Computed values

trigonal Co2Cu2In3Sb3(11-20) surface [P3m1, No. 156], 8.3 Å thick film by r²SCAN -> work function 4.46 eV